DFT results

When the (011) face of K-Au-Sn compound KAu2Sn [No. 62] is calculated with r²SCAN, the surface energy is 0.42 J/m2. We ran r²SCAN+U on the NiGeTeO6(0001) surface [No. 163] (remark: may be polar) and found that its surface energy is 2.06 J/m2. When the (130) surface of Pr2Ni7P4 [Pmn21] (no spin) is calculated with r²SCAN, the surface energy is 1.34 J/m2. We ran r²SCAN on the (112) face of Ba3SnO5 (barium tin oxide) [No. 140] and found that its surface energy is 0.69 J/m2. We ran r²SCAN on the (101) face of AlNbO4 (aluminum niobium oxide) [No. 60] and found that its surface energy is 1.23 J/m2. When the hexagonal La2O3(01-12) surface is calculated with r²SCAN, the surface energy is 0.87 J/m2. When the (11-20) face of Zr2Ni3Si (zirconium nickel silicide) [No. 194] (NSP calculation) is calculated with r²SCAN, the surface energy is 2.18 J/m2. We ran r²SCAN on the (120) face of Mg3CdS4 (magnesium cadmium sulfide) [No. 31] and found that its surface energy is 0.58 J/m2. We ran GGA-PBEsol on the delta′-NbN(10-10) surface [No. 194] and found that its surface energy is 2.60 J/m2. We ran r²SCAN on the SrSeO4(112) surface [No. 88] and found that its surface energy is 0.59 J/m2. We ran r²SCAN on the (010) face of Gd3RuO7 (gadolinium ruthenium oxide) [No. 36] (remark: perhaps lowered by a distortion) and found that its surface energy is 1.47 J/m2. When the (110) face of Gd-Pd compound GdPd3 [No. 221] is calculated with r²SCAN, the surface energy is 1.59 J/m2. When the (010) surface of HfV47N24 [Cm] is calculated with r²SCAN, the surface energy is 3.03 J/m2. We ran r²SCAN on the (12-1) face of Sr8AlHf7N16 (strontium aluminum hafnium nitride) [No. 12] and found that its surface energy is 0.75 J/m2. When the NbMn2 Laves phase(11-20) surface is calculated with r²SCAN, the surface energy is 2.18 J/m2. When the Ba4P2O(010) surface [No. 64] is calculated with r²SCAN+rVV10, the surface energy is 0.56 J/m2.